First-principles data

MgSc4Ag5 (space group P4/mmm); PET-OMat-S (machine-learned potential); elastic stiffness c44: 39.26 GPa; VRH Poisson's ratio: 0.353; longitudinal acoustic velocity (polycrystalline average): 4.106 km s⁻¹; transverse acoustic velocity v_T in polycrystalline form: 1.959 km s⁻¹; θ_D from the mean sound velocity: 241.5 K